With r2SCAN+rVV10, we obtain for MgIn2Se4 (space group I-42m) a conduction-band density-of-states effective mass of 0.17 m_0, an effective density of states for electrons at T = 300 K of 1.7e+18 cm⁻³, an E_CB2 − E_CB1 of 1.62 eV, an effective mass of a hole (m*h) of 0.79 m_0, a hole density-of-states effective mass of 2.2 m_0 and an effective density of states at the valence band edge at 300 K of 8.3e+19 cm⁻³. Calculations on CdFePa2O8 (space group I-4) with DFT (r2SCAN) yield a conduction-band density-of-states effective mass of 9.4 m_0, an effective density of states for electrons at T = 300 K of 7.2e+20 cm⁻³, an energy offset of the next same-spin conduction band of 1.04 eV, an effective mass of a hole (m*h) of 4.5 m_0, a hole density-of-states effective mass of 5.7 m_0 and an effective density of states at the valence band edge at 300 K of 3.4e+20 cm⁻³. Calculations on C4H4B2N20 (space group P-1) with r2SCAN+rVV10 yield a conduction-band density-of-states effective mass of 7.4 m_0, an effective density of states for electrons at T = 300 K of 5.1e+20 cm⁻³, an E_CB2 − E_CB1 of 1.48 eV, an effective mass of a hole (m*h) of 19 m_0, a hole density-of-states effective mass of 13 m_0 and an effective density of states at the valence band edge at 300 K of 1.2e+21 cm⁻³. With r2SCAN+rVV10, we obtain for LiBaLuSe3 (space group Cmcm) a conduction-band density-of-states effective mass of 0.48 m_0, an effective density of states for electrons at T = 300 K of 8.5e+18 cm⁻³, an E_CB2 − E_CB1 of 0.68 eV, an effective mass of a hole (m*h) of 0.68 m_0, a hole density-of-states effective mass of 0.90 m_0 and an effective density of states at the valence band edge at 300 K of 2.1e+19 cm⁻³. With DFT (r2SCAN), we obtain for NaGaSi2O6 (space group C2/c) a conduction-band density-of-states effective mass of 0.43 m_0, an effective density of states for electrons at T = 300 K of 7.1e+18 cm⁻³, an E_CB2 − E_CB1 of 2.50 eV, an effective mass of a hole (m*h) of 3.9 m_0, a hole density-of-states effective mass of 5.8 m_0 and an effective density of states at the valence band edge at 300 K of 3.5e+20 cm⁻³. Calculations on Ti2ON2 (space group P1) with DFT (r2SCAN) yield a conduction-band density-of-states effective mass of 1.0 m_0, an effective density of states for electrons at T = 300 K of 2.6e+19 cm⁻³, an E_CB2 − E_CB1 of 0.56 eV, an effective mass of a hole (m*h) of 1.4 m_0, a hole density-of-states effective mass of 1.8 m_0 and an effective density of states at the valence band edge at 300 K of 6e+19 cm⁻³. Calculations on Al2Se2IBr (space group Cm) with r2SCAN+rVV10 yield a conduction-band density-of-states effective mass of 1.8 m_0, an effective density of states for electrons at T = 300 K of 6e+19 cm⁻³, an E_CB2 − E_CB1 of 0.52 eV, an effective mass of a hole (m*h) of 0.85 m_0, a hole density-of-states effective mass of 3.2 m_0 and an effective density of states at the valence band edge at 300 K of 1.4e+20 cm⁻³. Calculations on SmPO4 (space group P6422) with DFT (r2SCAN) yield a conduction-band density-of-states effective mass of 0.75 m_0, an effective density of states for electrons at T = 300 K of 1.6e+19 cm⁻³, an E_CB2 − E_CB1 of 0.61 eV, an effective mass of a hole (m*h) of 3.8 m_0, a hole density-of-states effective mass of 3.9 m_0 and an effective density of states at the valence band edge at 300 K of 1.9e+20 cm⁻³. Calculations on Tl5Nb2S4Cl9 (space group Immm) with r2SCAN+rVV10 yield a conduction-band density-of-states effective mass of 3.6 m_0, an effective density of states for electrons at T = 300 K of 1.7e+20 cm⁻³, an E_CB2 − E_CB1 of 0.34 eV, an effective mass of a hole (m*h) of 2.3 m_0, a hole density-of-states effective mass of 6.7 m_0 and an effective density of states at the valence band edge at 300 K of 4.3e+20 cm⁻³. Calculations on K2MgSiO4 (space group Pca2_1) with DFT (r2SCAN) yield a conduction-band density-of-states effective mass of 0.46 m_0, an effective density of states for electrons at T = 300 K of 7.8e+18 cm⁻³, an E_CB2 − E_CB1 of 0.60 eV, an effective mass of a hole (m*h) of 11 m_0, a hole density-of-states effective mass of 12 m_0 and an effective density of states at the valence band edge at 300 K of 9.9e+20 cm⁻³. With r2SCAN+U, we obtain for Ag3UBr2F6 (space group C2/m) a conduction-band density-of-states effective mass of 37 m_0, an effective density of states for electrons at T = 300 K of 5.7e+21 cm⁻³, an energy offset of the next same-spin conduction band of 0.00 eV, a ΔE from CBM to opposite-spin CBM of 0.06 eV, an effective mass of a hole (m*h) of 1.8 m_0 and a hole density-of-states effective mass of 2.9 m_0. With r2SCAN+rVV10, we obtain for C8H12ClN3O3S (space group P21) a conduction-band density-of-states effective mass of 8.1 m_0, an effective density of states for electrons at T = 300 K of 5.7e+20 cm⁻³, an E_CB2 − E_CB1 of 0.00 eV, an effective mass of a hole (m*h) of 10 m_0, a hole density-of-states effective mass of 9.4 m_0 and an effective density of states at the valence band edge at 300 K of 7.2e+20 cm⁻³. With r2SCAN+U, we obtain for K2CeYO4 (space group P2/m) a conduction-band density-of-states effective mass of 1.3 m_0, an effective density of states for electrons at T = 300 K of 3.6e+19 cm⁻³, an energy offset of the next same-spin conduction band of 0.04 eV, a hole density-of-states effective mass of 26 m_0, an effective density of states at the valence band edge at 300 K of 3.4e+21 cm⁻³ and a splitting between the top valence band and the next same-spin band of 2.93 eV. Calculations on Rb2POF5 (space group I4mm) with DFT (r2SCAN) yield a conduction-band density-of-states effective mass of 0.57 m_0, an effective density of states for electrons at T = 300 K of 1.1e+19 cm⁻³, an E_CB2 − E_CB1 of 2.77 eV, an effective mass of a hole (m*h) of 7.9 m_0, a hole density-of-states effective mass of 28 m_0 and an effective density of states at the valence band edge at 300 K of 3.7e+21 cm⁻³. With DFT (r2SCAN), we obtain for Cs4TlPu3O12 (space group C2/m) a conduction-band density-of-states effective mass of 1.9 m_0, an effective density of states for electrons at T = 300 K of 6.6e+19 cm⁻³, an energy offset of the next same-spin conduction band of 0.34 eV, a ΔE from CBM to opposite-spin CBM of 0.40 eV, an effective mass of a hole (m*h) of 5.9 m_0 and a hole density-of-states effective mass of 3.3 m_0. With r2SCAN+rVV10, we obtain for CsIn2Br3 (space group Pmc2_1) a conduction-band density-of-states effective mass of 0.59 m_0, an effective density of states for electrons at T = 300 K of 1.1e+19 cm⁻³, an E_CB2 − E_CB1 of 0.70 eV, an effective mass of a hole (m*h) of 0.68 m_0, a hole density-of-states effective mass of 0.74 m_0 and an effective density of states at the valence band edge at 300 K of 1.6e+19 cm⁻³. With r2SCAN+rVV10, we obtain for C20H12CuN2O4 (space group C2/c) a conduction-band density-of-states effective mass of 15 m_0, an effective density of states for electrons at T = 300 K of 1.4e+21 cm⁻³, an energy offset of the next same-spin conduction band of 0.00 eV, a ΔE from CBM to opposite-spin CBM of 0.13 eV, a hole density-of-states effective mass of 13 m_0 and an effective density of states at the valence band edge at 300 K of 1.2e+21 cm⁻³. Calculations on Sr2NbN3 (space group Cmc2_1) with DFT (r2SCAN) yield a conduction-band density-of-states effective mass of 1.1 m_0, an effective density of states for electrons at T = 300 K of 3e+19 cm⁻³, an E_CB2 − E_CB1 of 0.09 eV, an effective mass of a hole (m*h) of 4.6 m_0, a hole density-of-states effective mass of 5.4 m_0 and an effective density of states at the valence band edge at 300 K of 3.1e+20 cm⁻³. With DFT (r2SCAN), we obtain for Cs3Ag(PO4)2 (space group C2/m) a conduction-band density-of-states effective mass of 7.2 m_0, an effective density of states for electrons at T = 300 K of 4.8e+20 cm⁻³, an E_CB2 − E_CB1 of 4.97 eV, an effective mass of a hole (m*h) of 7.2 m_0, a hole density-of-states effective mass of 16 m_0 and an effective density of states at the valence band edge at 300 K of 1.6e+21 cm⁻³. Calculations on K4ZnBi2 (space group C222_1) with r2SCAN+rVV10 yield a conduction-band density-of-states effective mass of 0.17 m_0, an effective density of states for electrons at T = 300 K of 1.8e+18 cm⁻³, an E_CB2 − E_CB1 of 0.94 eV, an effective mass of a hole (m*h) of 1.9 m_0, a hole density-of-states effective mass of 5.3 m_0 and an effective density of states at the valence band edge at 300 K of 3.1e+20 cm⁻³. Calculations on T′-La2CuO4 (space group I4/mmm) with DFT (r2SCAN) yield a conduction-band density-of-states effective mass of 2.3 m_0, an effective density of states for electrons at T = 300 K of 8.9e+19 cm⁻³, an energy offset of the next same-spin conduction band of 4.12 eV, an effective mass of a hole (m*h) of 0.53 m_0, a hole density-of-states effective mass of 2.7 m_0 and an effective density of states at the valence band edge at 300 K of 1.1e+20 cm⁻³. With r2SCAN+rVV10, we obtain for C2H7O2N3 (space group P-1) a conduction-band density-of-states effective mass of 3.9 m_0, an effective density of states for electrons at T = 300 K of 2e+20 cm⁻³, an E_CB2 − E_CB1 of 0.24 eV, an effective mass of a hole (m*h) of 4.3 m_0, a hole density-of-states effective mass of 6.1 m_0 and an effective density of states at the valence band edge at 300 K of 3.8e+20 cm⁻³. Calculations on C4H5N3O4S (space group P2_1/c) with r2SCAN+rVV10 yield a conduction-band density-of-states effective mass of 5.2 m_0, an effective density of states for electrons at T = 300 K of 3e+20 cm⁻³, an E_CB2 − E_CB1 of 0.00 eV, an effective mass of a hole (m*h) of 4.3 m_0, a hole density-of-states effective mass of 5.5 m_0 and an effective density of states at the valence band edge at 300 K of 3.2e+20 cm⁻³. With r2SCAN+rVV10, we obtain for C12H16FeN2O8 (space group P-1) a conduction-band density-of-states effective mass of 3.7 m_0, an effective density of states for electrons at T = 300 K of 1.8e+20 cm⁻³, an energy offset of the next same-spin conduction band of 0.07 eV, a ΔE from CBM to opposite-spin CBM of 0.06 eV, an effective mass of a hole (m*h) of 41 m_0 and a hole density-of-states effective mass of 12 m_0.